cubic CdPo (F-43m) by r2SCAN+rVV10 -> formation energy -0.30 eV per atom
CsRuSe2 (C2/c) by r2SCAN+rVV10 -> formation energy -0.71 eV per atom